amorphous oxide with a metal composition of In:Ga:Zn = 3:1:1, In atom (bonded to 6 O; 2.60 Å from the defect) at interstitial H (charge +1; as a hydroxyl; nearest metals In at 2.6 Å, In at 2.6 Å, In at 2.8 Å, In at 2.9 Å and In at 3.1 Å) by r²SCAN (remark: not checked against measurements; a learned potential made the glass; without the cell's charged background, about 0.2 eV higher per unit of positive charge; with the core hole its sign may differ) => In 1s binding energy shift without final-state effects, relative to the In average in the defect-free film 0.34 eV, initial-state In 1s core-level binding energy shift relative to the same atom in the defect-free structure 0.29 eV
alpha-Al2O3 (space group R-3c), Cl on O's site next to interstitial O, charge +1 by r²SCAN (remark: such values missed their lab check, which had only other elements) => initial-state Al 2p BE shift vs. pristine bulk (one atom, 3.5 Å from defect center) 0.60 eV
interstitial H defect in the near-interface region of an amorphous HfO2/monolayer WS2 stack, 0.4 Å into the monolayer WS2 from interface 2, bonded to 1 O at charge +1, bonded to 1 Hf at charge -1, Fermi level at the VBM of monolayer WS2, against H2 molecules by HISS (remark: one site in one model; not checked against measurements) => formation energy for a defect charge of +1 -2.52 eV, formation energy for a defect charge of 0 2.00 eV, formation energy for a defect charge of -1 3.05 eV
amorphous InGaZnO4, Zn atom (bonded to 4 O at 1.94 to 1.99 Å), quenched, defect-free, sample ID 7 by r2SCAN with semicore states (remark: such values missed their lab check; a learned potential made the glass) => nuclear quadrupole coupling constant C_Q of ⁶⁷Zn 17.5 MHz
alpha-quartz silica (space group P3221, no. 154), O_i defect, charge 0, C1 symmetry, local vibrational mode: the 2nd highest of 2, mainly a stretch of Si-O, in a phonon gap by r²SCAN (remark: may lie within the host's longitudinal optical band) => fraction of the mode's kinetic energy localized on the defect's O atom 0.36, fractional contribution to the mode kinetic energy from a Si neighbour 1.65 Å away from the O of the defect 0.32, fractional contribution to the kinetic energy of the mode from one oxygen atom located 1.48 Å from the defect oxygen 0.10, kinetic energy fraction of the mode localized on a Si atom near the defect 0.06, tilt of the defect O atom's oscillation direction away from the c-axis 70 deg
copper (space group Fm-3m, no. 225), tensile axis ∥ [221], all other σij = 0 by r²SCAN => lowest vibrational frequency of a small supercell strained 6.2% in tension (rigid translations removed, imaginary shown as negative) 1.56 THz
wurtzite-structure Al0.67Sc0.33N with 16.7% of its cation sites occupied by La, (0001) film, +3% epitaxial strain, one Al24Sc16La8N48 SQS supercell by r2SCAN+rVV10 => effective CN of N 3.4, d_mean(N), bond length 2.014 Å
AlN(0001) with 75% of the surface Al atoms bearing NH2 and 25% bearing NH3, reaction N-H* + Hf(MeCp)2Me(OMe) → N-Hf(MeCp)2Me* + MeOH (with that N pulled off the surface, so that the unit has no bond to the surface; Hf(MeCp)2Me(OMe) = methoxo(methyl)bis(methylcyclopentadienyl)hafnium), 1.00 nm² slab cell, gas phase at 10 Pa by transition-state theory on HSE06-D3(BJ)//r2SCAN+rVV10 (remark: r2SCAN+rVV10 missed its lab check on sticking probabilities; a higher saddle may lie on the way; the polar slab has an unscreened field; with estimated vibrations) => lg(k/s⁻¹) for the reaction starting from the adsorbed state, 250 °C -11.5
amorphous In-Ga-O with In:Ga = 3:1, O atom (bonded to 2 In and 1 Ga; 1.62 Å from the defect) at interstitial H (charge -1; as a hydroxyl; nearest metals In at 2.4 Å, In at 2.5 Å, In at 2.6 Å, Ga at 2.9 Å and In at 2.9 Å) by r²SCAN (remark: not checked against measurements; a learned potential made the glass; it may ionize in a larger cell; metals trap two of the electrons, and in HSE06 such forms are almost never as stable as charge +1; without the cell's charged background, about 0.2 eV higher per unit of positive charge; with the core hole its sign may differ) => O 1s binding energy shift without final-state effects, relative to the O average in the defect-free film 0.16 eV, initial-state O 1s core-level binding energy shift relative to the same atom in the defect-free structure 0.21 eV
aqueous cleavage of the Si-Si bond of SiH-Si across the dimer of a nine-atom cage cut from Si(100) and capped with H (a cluster model of silicon) by F⁻, 3 additional explicit water molecules, 1 M etchant, associative mechanism by LC-ωPBE-D3(BJ)/SMD//B3LYP-D4 (remark: this method missed its lab check; the change with temperature is unreliable) => log₁₀(k_TST/s⁻¹) per bond (80 °C, [etchant] = 1 M) -3.8
gas-phase reaction cyclo[C(CH3)CH2CH2CH2CH2CH] → cyclo[C(CH3)CHCH2CH2CHCH] + H2 by r2SCAN-D4//PBE0-D3(BJ) (remark: not checked against measurements) => 298 K enthalpy of reaction 115.4 kJ mol⁻¹
SiClI3 adsorbed on Si-terminated TaSi2(10-12) by detailed balance with unit sticking on optB88-vdW//rev-vdW-DF2 (remark: the same calculation in rev-vdW-DF2 missed its lab check on binding energies) => log10 of the desorption rate constant in s⁻¹ at 200 °C 9.6, log10 of the desorption rate constant in s⁻¹ at 300 °C 10.8, log10 of the desorption rate constant in s⁻¹ at 400 °C 11.7